Computed values

Task: estimate the r²SCAN result for a Zn atom (bonded to 4 O; 3.19 Å from the defect) at an O vacancy (charge +2; the missing O was bonded to 1 In, 1 Ga and 1 Zn; nearest metals Zn at 2.3 Å, In at 2.6 Å, Ga at 2.7 Å, Zn at 3.2 Å and In at 3.4 Å) in InGaZnO4 in the amorphous phase (remark: such values missed their lab check; a learned potential made the glass; the sign means little, as η is near 1).
Answer: ⁶⁷Zn quadrupolar coupling constant C_Q 23.5 MHz and quadrupolar asymmetry parameter ηQ 0.96